First-principles data

Hf(HCl)(NH$_{2}$)Cl$_{2}$ on Hf/N-terminated HfN(100)
functional: rev-vdW-DF2
remark: the program warned about an electronic state
net QTAIM charge on the adsorbate: -0.53 e
ΔΦ upon adsorption (1 adsorbate per 1.03 nm²): -0.02 eV
harmonic ν$_{max}$ of the adsorbate: 3405 1/cm

CCHCHCHCCHCH2CO adsorbed on Rh(211)
functional: rev-vdW-DF2
net QTAIM charge on the adsorbate: -0.97 e
ΔΦ upon adsorption (1 adsorbate per 1.07 nm²): -0.60 eV
harmonic ν$_{max}$ of the adsorbate: 3047 1/cm

Si(100)-(2×1) with one F on each dimer atom and adsorbed AsH$_{3}$, non-dissociative adsorption, θ = 0.85 nm⁻²
functional: r²SCAN+rVV10
net atoms-in-molecules (Bader) charge on the adsorbate: 0.07 e
vacuum energy level shift on adsorption: -0.20 eV

CH3C(CH2)(CH3)NH2 adsorbed on Mo(110)
functional: rev-vdW-DF2
net QTAIM charge on the adsorbate: -0.44 e
ΔΦ upon adsorption (1 adsorbate per 1.12 nm²): -0.94 eV
harmonic ν$_{max}$ of the adsorbate: 3371 1/cm

Ti(OiPr)4 adsorbed on Ge(100)-(2×1), with one H on each dimer atom, non-dissociative adsorption, θ = 0.39 nm⁻²
functional: r²SCAN+rVV10
net atoms-in-molecules (Bader) charge on the adsorbate: -0.04 e
vacuum energy level shift on adsorption: -0.32 eV

CH3CH2CH2CH adsorbed on Al-terminated γ-TiAl(110)
functional: rev-vdW-DF2
net QTAIM charge on the adsorbate: -1.46 e
ΔΦ upon adsorption (1 adsorbate per 1.37 nm²): -0.36 eV
harmonic ν$_{max}$ of the adsorbate: 3015 1/cm

SiH/Ru(10$\bar{1}$1)
functional: rev-vdW-DF2
net QTAIM charge on the adsorbate: 0.35 e
ΔΦ upon adsorption (1 adsorbate per 0.93 nm²): -0.02 eV
harmonic ν$_{max}$ of the adsorbate: 2076 1/cm

CHCHCCHCH adsorbed on Si-terminated PtSi(011) (axes b < a < c)
functional: rev-vdW-DF2
net QTAIM charge on the adsorbate: -2.02 e
ΔΦ upon adsorption (1 adsorbate per 1.58 nm²): -0.42 eV
harmonic ν$_{max}$ of the adsorbate: 3028 1/cm

Ni/Si-terminated NiSi(111) with adsorbed SiClCH2CHCH2
functional: rev-vdW-DF2
remark: the surface itself rearranges
net QTAIM charge on the adsorbate: -1.13 e
ΔΦ upon adsorption (1 adsorbate per 1.16 nm²): -0.21 eV
harmonic ν$_{max}$ of the adsorbate: 2993 1/cm

tricarbonyl(2,3-dimethylbutadiene)ruthenium adsorbed on β-Si3N4(0001) with 6.0 F and 6.0 NH per nm², non-dissociative adsorption, θ = 0.67 nm⁻²
functional: r²SCAN+rVV10
net atoms-in-molecules (Bader) charge on the adsorbate: 0.02 e
vacuum energy level shift on adsorption: -0.21 eV

HCl adsorbed on hydroxylated monoclinic HfO2(-111), with 2.3 terminal OH, 2.3 bridging OH and 2.3 H2O per nm², coverage 0.76 per nm², intact
functional: r²SCAN+rVV10
remark: at best metastable, as a reacted form is lower in r2SCAN+rVV10
net atoms-in-molecules (Bader) charge on the adsorbate: -0.04 e
vacuum energy level shift on adsorption: 0.17 eV

CH$_{3}$NC(CH$_{3}$)NCH adsorption on Ru/Si-terminated CsCl-type RuSi(110)
functional: rev-vdW-DF2
net QTAIM charge on the adsorbate: -0.89 e
ΔΦ upon adsorption (1 adsorbate per 0.97 nm²): -1.38 eV
harmonic ν$_{max}$ of the adsorbate: 3052 1/cm

NH3 adsorbed on Ir(111) precovered with 1.9 (MeCp) per nm², 1.61 nm² cell
functional: rev-vdW-DF2
net QTAIM charge on the adsorbate: 0.18 e
adsorption-induced work function change: -0.35 eV
harmonic ν$_{max}$ of the adsorbate: 3432 1/cm

CCHCHCCC on Al/Ir-terminated IrAl(110)
functional: rev-vdW-DF2
net QTAIM charge on the adsorbate: -2.12 e
ΔΦ upon adsorption (1 adsorbate per 1.02 nm²): -0.45 eV
harmonic ν$_{max}$ of the adsorbate: 3075 1/cm

CH$_{3}$CH(CH$_{3}$)NCH(O)CHNCH(CH$_{3}$)CH$_{3}$/Ni(111)
functional: rev-vdW-DF2
net QTAIM charge on the adsorbate: -0.87 e
ΔΦ upon adsorption (1 adsorbate per 1.32 nm²): -1.34 eV
harmonic ν$_{max}$ of the adsorbate: 3017 1/cm

(2,4-dimethylpentadienyl)(ethylcyclopentadienyl)ruthenium adsorbed on hydroxylated anatase TiO2(001), with 4.7 terminal OH per nm², non-dissociative adsorption, θ = 0.78 nm⁻²
functional: r²SCAN+rVV10
remark: the real surface's reconstruction is left out
net atoms-in-molecules (Bader) charge on the adsorbate: 0.13 e
vacuum energy level shift on adsorption: -0.83 eV